Calculated properties

CoRuF5 (C2/c) was studied in r²SCAN+U, where its number of 3d electrons per cobalt atom in filled states equals 7.1, its occupied Co 3d band centre relative to the VBM equals -4.00 eV, its number of 4d electrons per ruthenium atom in filled states equals 6.0, its occupied Ru 4d band centre relative to the VBM equals -2.42 eV, its number of 2p electrons per fluorine atom in filled states equals 5.6 and its occupied F 2p band centre relative to the VBM equals -5.77 eV.

Within r²SCAN+rVV10, C10H6Cl6CuN2 (C2/c) is found to have a number of 1s electrons per hydrogen atom in filled states of 0.7, an occupied H 1s band centre relative to the VBM of -6.31 eV, a number of 3p electrons per chlorine atom in filled states of 5.2 and an occupied Cl 3p band centre relative to the VBM of -2.58 eV.